{"compound": "Ga3AlP4", "space_group": "P-43m", "system": "Cd substituting for Al (Cd_Al), an ordered alloy, with the pure elements as reservoirs", "method": "rev-vdW-DF2 with HSE06 band edges", "remark": "not checked against measurements", "formation energy for EF in the middle of the band gap [eV]": 1.59, "defect charge state q (EF at midgap) [e]": -1}
{"compound": "reaction RhCp(CO)2* → RhCp(CO)* + CO* on Rh(211) precovered with 1.7 (Cp) per nm²", "system": "1.78 nm² cell", "method": "optB88-vdW//rev-vdW-DF2", "remark": "the same calculation in rev-vdW-DF2 missed its lab check on clean surfaces' barriers; the layer rearranges into a higher form than its reference, and a lower one may exist; an adsorbate's ring lies on the surface, and has nearly left its metal; the search may have missed a lower arrangement of the layer", "ETS − EIS, with the adsorbed reactant as initial state [eV]": 0.16}